Computed values

Compound; Space group; Theory; Result; experiment
VLaTeO6; P-42_1m, tetragonal; r2SCAN+rVV10; "ρ_calc 5.40 g/cm3; E_hull (compound itself excluded from the hull) 157 meV/atom; energy of cohesion 5.62 eV atom⁻¹"; -
PdCs2Se4; I-42d, tetragonal; r2SCAN+rVV10; gravimetric O2 uptake in the first step 3.1 %; -
V2RbHTe2; P4/mmm, tetragonal; r2SCAN meta-GGA; "ρ_calc 5.15 g/cm3; E_hull (compound itself excluded from the hull) -65 meV/atom; energy of cohesion 3.58 eV atom⁻¹"; -
PtMg2Li; Fm-3m, cubic; DFT (PBE); atomic volume 16.6 A^3/atom; -
Pt2NiCo4Fe; P4/mmm, tetragonal; r2SCAN meta-GGA; "ρ_calc 12.50 g/cm3; E_hull (compound itself excluded from the hull) 69 meV/atom; energy of cohesion 5.05 eV atom⁻¹; density of states at the Fermi level 0.78 per eV per atom"; -
Mn2SrO4; Ama2, orthorhombic; r2SCAN+U+rVV10; formation energy per atom -2.39 eV atom⁻¹; -
FeCaO3; P2_1/m, monoclinic; r2SCAN+U; formation energy per atom -2.15 eV atom⁻¹; -
FeMg2O4; I4_1/amd, tetragonal; r2SCAN+U; atomic volume 10.4 A^3/atom; -
CoMg2H5; I4mm, tetragonal; r2SCAN meta-GGA; magnetic moment per atom 0.00 μB per atom; -
Be7C2N2; Fd-3m; r2SCAN meta-GGA; magnetic moment per atom 0.00 μB per atom; -
BiOF; P3_121, trigonal; DFT (PBE); "ρ_calc 8.24 g/cm3; E_hull (compound itself excluded from the hull) 142 meV/atom; energy of cohesion 3.93 eV atom⁻¹"; BiOF (E0_1 type, P4/nmm): density = 9.1 g/cm³
MnBeF4; Cmcm, orthorhombic; r2SCAN+U; "ρ_calc 3.62 g/cm3; E_hull (compound itself excluded from the hull) 30 meV/atom"; -
PdSr2O3; Immm, orthorhombic; DFT (PBE); formation energy per atom -2.05 eV atom⁻¹; -
UNi4O8; C2/m, monoclinic; r2SCAN+U; magnetic moment per atom 0.15 μB per atom; -
FeMn2O6; P1, triclinic; r2SCAN+U; "largest local moment 3.84 Bohr magnetons; μ_0M_s 0.13 T; lowest energy among non-FM spin configurations, referenced to FM -20 meV per magnetic atom"; -
Nb4N5; I4/m, tetragonal; r2SCAN+rVV10; formation energy per atom -1.30 eV atom⁻¹; -